Cd1 In3 Mg2 Sc6 (C2/m, monoclinic) by PET-MAD-S 1.6 (machine-learned potential) → formation energy -0.38 eV/atom
Co1 Fe5 Ni4 (P4/mmm, tetragonal) by GGA-PBEsol (remark: without LO-TO splitting) → highest zone-center phonon frequency 309 cm-1
tungsten tetraboride (WB4) (P6_3/mmc, hexagonal), neutral B_{i}, simulation box of 40 atoms by BEEF-vdW → density of states within about 0.4 eV of the Fermi level 0.142 states/eV per atom
Al3 Mn4 Zn1 (I4/mmm, tetragonal) by MACE-MPA-0 (machine-learned potential) → shear modulus (Hill average) 76.25 GPa, Young's modulus (Hill average) 192.7 GPa, highest zone-centre vibration of the computed cell 306.9 cm⁻¹, energy of mixing from MnAl and MnZn in the P4/mmm structure 0.020 meV/atom, Poisson's ratio (Hill average) 0.264, longitudinal speed of sound in a polycrystal 6.464 km/s
Mg1 Mo1 Pt6 (P4/mmm, tetragonal) by r2SCAN+SOC → density of states within about 0.4 eV of the Fermi level 0.650 states/eV per atom
Fe1 Ir4 Rh3 (C2/m, monoclinic), (010) face, 5.4 Å slab by r²SCAN → work function 4.89 eV
Ru5 Ta4 Zn1 (P4/mmm, tetragonal), (110) face, 8.9 Å slab by GGA-PBEsol → surface energy 2.34 J/m2
Co3 Ir3 Rh3 Ta2 V1 (P-1, triclinic) by GGA-PBEsol → volume 13.2 Å³/atom
Al3 As2 In1 P2 (P3m1, trigonal), neutral Al_{In}, 72-atom host supercell, chemical potentials taken from the elemental phases by r2SCAN+D4 → formation energy -0.80 eV
Ir1 Mn1 Nb1 Ru1 (F-43m, cubic) by GGA-PBEsol → formation energy -0.21 eV/atom
Co1 Cu2 Pt3 (Pmm2, orthorhombic) by EAM (force field) (remark: without LO-TO splitting) → highest zone-center phonon frequency 243 cm-1
Mo5 Nb1 P7 Ta1 (P3m1, trigonal), neutral P_{i}, simulation box of 42 atoms by HSE → density of states within about 0.4 eV of the Fermi level 0.362 states/eV per atom
Cr6 V1 (C2/m, monoclinic) by GGA-PBEsol → lattice constant a 6.942 Å, lattice constant b 4.001 Å, lattice constant c 6.171 Å, density 7.585 g/cm³, mean distance to the nearest neighbour 2.429 Å, mean distance from Cr to its 8 nearest neighbours 2.451 Å
FrAgF5 (C2/m), (100) surface, 8.9 Å film by r²SCAN → density of states within about 0.2 eV of the Fermi level 0.070 states/eV per atom
Li2 Rb1 Sb1 Se4 (I-42m, tetragonal), neutral Kr_{i}, 64-atom host supercell, chemical potentials taken from the elemental phases by SCAN (remark: doubtful: it includes the strain energy of another functional's geometry) → formation energy 1.37 eV
F6 K3 Zn1 (I4/m, tetragonal), Sr_{K} (8-fold site), 1/9 substitution by r2SCAN+D3(BJ)-ATM+SOC → substitution energy -5.89 eV
Mg1 S3 Te4 Zn6 (Cm, monoclinic), I_{Te} (site 3 of 4), 1/12 substitution by LDA → calculated widest gap near the Fermi level 0.823 eV, calculated gap between filled and empty levels 0.000 eV
Si2 Ta3 (P4/mbm, tetragonal) by r²SCAN → formation energy -0.59 eV/atom
Sb1 Si1 Te2 Y4 (P2/m, monoclinic), P_{Te} (site 2 of 2), x_P = 12.5% by HSE → density of states within about 0.4 eV of the Fermi level 0.206 states/eV per atom
HfTa5Mo6 (Immm) by PET-MAD-S 1.6 (machine-learned potential) → volume 17.0 Å³/atom
ζ-V4C3, (11-20) face, 5.8 Å slab by r²SCAN → work function 3.88 eV
Ba3 N2 O1 Zn1 (P4/mmm, tetragonal), P_{N}, 1/8 substitution by HSE → calculated widest gap near the Fermi level 1.638 eV, calculated gap between filled and empty levels 1.638 eV
Al1 Ru2 Ta3 (P4/mmm, tetragonal), (110) face, 4.2 Å slab by GGA-PBEsol → density of states within about 0.2 eV of the Fermi level 1.057 states/eV per atom
Ir1 Zr3 (I-42m, tetragonal), (101) face, 12.5 Å slab by LDA → work function 3.43 eV
Ge2 La1 Li1 (Pnma, orthorhombic), (001) face, 21.5 Å slab by AM05 (remark: doubtful: it includes the strain energy of another functional's geometry) → surface energy 1.05 J/m2
Al1 Ga2 (P4/mmm, tetragonal), (001) face, 12.2 Å slab by PET-MAD-S 1.6 (machine-learned potential) → surface energy 0.70 J/m2
Ca1 Pt2 Y1 (P4/mmm, tetragonal), neutral Ca_{Y}, 32-atom host supercell, chemical potentials taken from the elemental phases by GGA-PBEsol → formation energy 0.80 eV
orthorhombic copper cadmium germanium sulfide, Hg_{Cd}, x_Hg = 25% by DD-r2SCANH+SOC (remark: doubtful: differences from other cells or methods may come from unequal k-meshes, smearings or other settings) → calculated widest gap near the Fermi level 1.599 eV, calculated gap between filled and empty levels 1.599 eV; vs observed: undoped Cu2CdGeS4 (orthorhombic, Pmn21): band gap = 2.05 eV
Ge2 O5 Sr1 (P-1, triclinic) by r²SCAN → calculated widest gap near the Fermi level 3.208 eV, calculated gap between filled and empty levels 3.208 eV
Co8Au (I4/mmm) by HISS → density of states within about 0.2 eV of the Fermi level 0.309 states/eV per atom, spin polarisation near the Fermi level -41.99 %, largest spin moment on one atom 1.943 μB
Ca1 Cu1 Mg1 (P4/nmm, tetragonal), neutral V_{Ca}, simulation box of 48 atoms by GGA-PBEsol → density of states within about 0.4 eV of the Fermi level 0.577 states/eV per atom
rock-salt MnN (Fm-3m) by HSEsol → net spin moment of the cell 63.18 μB, largest spin moment on one atom 3.761 μB; vs observed: MnN (θ, tetragonally distorted rocksalt, I4/mmm): ordered moment = 3.3 μB (for Mn, 298 K, neutron powder diffraction)